Q: What does r2SCAN give for a Zn atom (bonded to 4 O; 3.17 Å from the defect) at an O vacancy holding two H (charge 0; as two H on metals; the missing O was bonded to 2 In and 1 Zn; nearest metals In at 2.0 Å, In at 2.4 Å, Zn at 3.2 Å, Ga at 3.3 Å and Ga at 3.6 Å) in amorphous InGaZnO4 (remark: not checked against measurements; a learned potential made the glass; with the core hole its sign may differ)?
A: The initial-state contribution to the Zn 1s binding energy shift from the average over Zn atoms in the defect-free film is 0.17 eV and the initial-state zinc 1s core-electron binding energy minus that of the same atom without the defect is 0.58 eV.